Simulation summary

monoclinic GeSi2N4 (No. 6), neutral Ge vacancy (V_Ge) (site 2 of 2), 28-atom cell, from the pure elements; GGA-PBE (remark: doubtful: it includes the strain energy of another functional's geometry); defect formation enthalpy ΔH_f: 8.22 eV
pyrite-type platinum diantimonide; r²SCAN; density of states within about 0.4 eV of the Fermi energy: 0.157 states/eV per atom
monoclinic WTaS3Se (No. 12), atomically thin sheet, 1 layer; rev-vdW-DF2 (remark: doubtful); WF: 5.72 eV
tetragonal BiNa (No. 123), (110) face, 7.2 Å film; MACE-MPA-0 (machine-learned potential); surface energy per unit area: 0.30 J m-2
hexagonal CuIr (No. 187), (11-20) face, 5.3 Å film; GGA-PBE; density of states within about 0.2 eV of the Fermi energy: 1.004 states/eV per atom
tetragonal ordered Mg0.75Zn0.25O (No. 123), (110) face, 8.5 Å film; GGA-PBEsol; surface energy per unit area: 0.94 J m-2
RbBi2 (Fd-3m), K substituting for Rb, 1 in 8; revPBE+D3(BJ); ΔE_sub: -0.03 eV
Co2PdNi2 (I4mm); MACE-MPA-0 (machine-learned potential); average volume per atom: 12.0 Å3/atom
Zr3N2 (R-3c), (0001) surface, 10.4 Å film; r²SCAN (remark: doubtful: it includes the strain energy of another functional's geometry); surface energy per unit area: 2.64 J m-2
rock-salt HfN (Fm-3m), (001) surface, 6.8 Å film; GGA-PBE; WF: 2.13 eV; vs experiment: HfN (Fm-3m): work function = 3.7 eV
tetragonal NiCoSi4 (No. 123), Au substitutional on Ni (Au_Ni), 1 in 4; GGA-PBEsol; ΔE_sub: 2.29 eV
ilmenite-type magnesium metastannate, neutral Mg-on-Sn antisite (Mg_Sn), 40-atom cell; GGA-PBEsol; mean outward NN displacement Δr around the defect: 0.012 angstrom; maximum change in position of a host atom: 0.082 angstrom
trigonal ordered CuIn0.5Al0.5O2 (No. 164); MACE-MPA-0 (machine-learned potential); lowest zone-centre optic mode frequency (negative when imaginary): 48.42 cm-1
trigonal InGa2Sb2Bi (No. 156); PET-OMAD-S (machine-learned potential); lowest zone-centre optic mode frequency (negative when imaginary): 30.09 cm-1
trigonal platinum(IV) sulfide (No. 164), atomically thin sheet, 4 layers; GGA-PBEsol; ionization potential (IP): 5.11 eV
Ge4H, atomically thin sheet; HSEsol; calculated bandgap energy: 0.55 eV